Simulation summary

r2SCAN+rVV10 predicts that amorphous Si63Al37 oxynitride with 24% N (remark: a learned potential made the glass; this method failed its lab check; its conductivities tend to be low) has an Allen-Feldman thermal conductivity at 600 K of 1.33 W m-1 K-1.